DFT results

formula & space group & system & functional & volume [Å³ per atom] \\
\hline
Hf$_{5}$WZn$_{2}$ & No. 139 & - & MS-B86bl & 19 \\
Sc3TeS2 & P-3m1 & -2.25% biaxial strain in the (0001) plane & rev-vdW-DF2 & 22 \\